[DFT-HSE06] yttrium and phosphorus co-doped HfO2, monoclinic P21/c polymorph, 6.25% and 6.25% of cation sites respectively, no applied stress, one SQS realization with cell contents Hf28Y2P2O64 (remark: not checked against measurements): calculated band gap (counting any defect levels) = 5.6 eV
[DFT-HSE06] zinc-blende carborundum, Be dopant on a Si site, 3C polytype, charge -1, spin 1/2, about C3v symmetry, nucleus: C with 3 Si at 1.86 Å, with the most spin: A_iso(¹³C) = 76.4 MHz, axial component b of the carbon-13 hyperfine tensor (A∥ = a + 2b) = 53.2 MHz, Voronoi atomic spin population ρ = 0.586 electrons, local s-channel spin population (PAW-sphere projection) = 0.021 electrons, p-orbital spin population in the atom's PAW sphere = 0.301 electrons
[DFT-r2SCAN] monoclinic HfO2 (P21/c), Ti on Hf's site next to Y on Hf's site, in its lowest form at each charge (remark: the pair may not be bound; not checked against measurements): trace of the relaxation volume tensor for q = -3, EF at the VBM = 13.1 Å³, relaxation volume for q = -3, EF at the CBM = 10.5 Å³
[DFT-r2SCAN] amorphous Ga-Zn-O with Ga:Zn = 1:1, O atom (bonded to 2 Ga and 1 Zn at 1.85 to 2.01 Å), pristine structure from quench run 7 (remark: such values missed their lab check; a learned potential made the glass; the sign means little, as η is near 1): ¹⁷O quadrupolar coupling constant C_Q = 4.64 MHz, EFG asymmetry parameter η = 0.91
[r2SCAN+rVV10] Zr(NMe2)4 adsorbed on bare GaN(10-10), intact molecule, surface coverage 0.55 nm^-2 (remark: partly dissociated, with a bond stretched by over 18%): net charge of the adsorbed species by Bader partitioning = 0.18 e, adsorption-induced vacuum level shift = -1.05 eV
[r2SCAN+rVV10] polar orthorhombic HfO2 with Ti substituting for 12.5% of the cations, epitaxial constraint: polar phase (111), biaxial strain -2%, orientation of lowest energy for this phase, 1 SQS, Hf28Ti4O64 (remark: not checked against measurements): energy above the polar Pca2_1 film = 0.0 meV per formula unit
[r2SCAN + T-matrix and Boltzmann transport] zinc-blende GaSb (F-43m), Y on Ga's site, neutral, Y relaxed off the site, like an interstitial beside a vacancy, 1e20 defects/cm³ (remark: this method missed its lab check): lattice thermal conductivity reduction at 300 K = 70 %, defect-induced thermal resistivity at 300 K = 65 m K/kW
[PBEsol on r2SCAN geometries] interstitial Cr atom in amorphous hydrogenated silicon carbonitride, a-SiCN:H, containing 39 at.% H, charge q = +1, EF − E_VBM = Eg/2, mean of the per-cell minimum-energy sites (remark: not checked against measurements; the glass is a bond-switching model): E_sol vs. bulk Cr = 3.00 eV, insertion energy relative to an isolated Cr atom = -1.74 eV
[LAK on r2SCAN geometries] amorphous indium gallium zinc oxide with an atomic ratio of In:Ga:Zn = 1:3:6, O atom (bonded to 1 In and 3 Zn; to 1 In and 2 Zn without the defect; 2.52 Å from the defect) at an O vacancy (charge +2; the missing O was bonded to 1 In and 3 Zn; nearest metals Zn at 2.2 Å, Zn at 2.2 Å, Zn at 2.3 Å, In at 2.4 Å and Zn at 3.0 Å) (remark: such values missed their lab check; a learned potential made the glass; includes a lasting rearrangement of the glass): ¹⁷O quadrupolar coupling constant C_Q = 4.54 MHz
[r2SCAN on r2SCAN+rVV10 geometries] Si(100)-(2×1), with one Cl on each dimer atom, surface Si atom (bonded to 3 Si, and to C of the adsorbate; 1.9 Å below the adsorbate-free surface's top heavy atom) beside reacted AlMeCl2 (split into AlCl3 (with Cl from the slab, with no bond to the surface) and CH3 (on Si)), coverage 0.85 per nm² (remark: other products may be lower): ground-state QTAIM charge of Si = 0.77 e, Q_Bader of Si (final state, incl. core-hole charge) = -0.66 e
[r2SCAN ΔSCF on r2SCAN+rVV10 geometries] bare (100)-oriented germanium surface with asymmetric dimers in a primitive (2×2) pattern, Zr atom (bonded to 3 N and 5 C) of intact adsorbed ZrCp(NMe2)3, coverage = 0.78/nm2 (remark: its lab check passed, but had no case like this; its calibration, in a metal, may not carry over; less sure, as electrons probably drifted into a level that the hole pulls down; less sure for a transition metal in a compound): Zr 3d5/2 core ionization energy (relative to the vacuum level of the surface with no adsorbate, calibrated using one experimental peak) = 186.70 eV
[r2SCAN+rVV10] La2Si2O7 with an amorphous structure, one Kr atom, at one cell's bottleneck, in a ring of 5 La, 1 Si and 6 O atoms, centred 1.79 Å from the nearest atom of the undisturbed glass, closest contact Kr to O 2.61 Å, at the transition state (remark: a learned potential made the glass; bonds of the glass change; the energy may include a settling of the glass; a lower path may be missing): q_Bader(Kr) = 0.01 e, largest shift in position of a host atom = 1.60 Å, strain energy of the glass network = 2.38 eV
[DFT-HSE06] BiSbTe3 (P2/m), H at an interstitial site, alloy with ordered site occupancies: shortest H–Te bond length, q = +1 = 1.83 Å, shortest H–Sb bond length, q = -1 = 1.73 Å
[rev-vdW-DF2//r2SCAN+rVV10] hydroxylated bixbyite In2O3(111) with 3.4 bridging OH/nm², reaction O-InMe2* + O3 → O-InMe(OOOMe)* (oxidant's insertion; following O-H* + InMe3 → O-InMe2* + CH4; the grafted In is bonded to one O and one OH of the surface), cell cross-section 1.78 nm² parallel to the surface (remark: not checked against measurements): energy of the product relative to the separated reactants = -2.79 eV
[r2SCAN+rVV10] (101)-oriented alpha-cristobalite SiO2 with 4.9 Q3 Si-OH surface sites per nm², band of the Si-O stretch of OH bonded to Si (mixed with the motion of the slab's own bonds; the higher in wavenumber of 2 such; 3 modes per cell) at the reacting site after the step O-MoCl4* + BEt3 → O-MoEtCl3* + BEt2Cl (earlier: MoCl5 binds at O-H and loses Cl as HCl), cell covering 1.6 square nanometres (remark: such values missed their lab check in r2SCAN+rVV10; the product may have lower forms): lowest harmonic frequency in the band = 960 cm-1, highest harmonic frequency in the band = 973 cm-1
[DFT-r2SCAN] substitutional Be on the Ni site in amorphous Ni50Zr50, average over sites (remark: a learned potential made the glass): m_Be = 0 μ_B, nearest-neighbor distance of Be = 2.43 Å